GGA-PBEsol predicts that Mg4CoNi in C222 has an average distance from Co to its 10 nearest neighbors of 2.628 angstrom.

GGA-PBE predicts that CoIrNi6Ge4Si4 in Pm has an average distance from Co to its 10 nearest neighbors of 2.526 angstrom and an average distance from Ir to its 10 nearest neighbors of 2.599 angstrom.